Computed values

We ran PW6B95-D3(BJ)//ωB97X-D3(BJ) on gaseous Co(Me-amd)(NH2NH) (Me-amd: N,N'-dimethylacetamidinate) (remark: a ground state's spin is unsure) and found that its doublet energy relative to the quartet state is -4.3 kJ mol⁻¹.
We ran PBE0-D3(BJ)//ωB97X-D3(BJ) on gaseous Co(OC6H5)Cp (remark: a ground state's spin is unsure) and found that its doublet energy relative to the quartet state is 32.5 kJ mol⁻¹.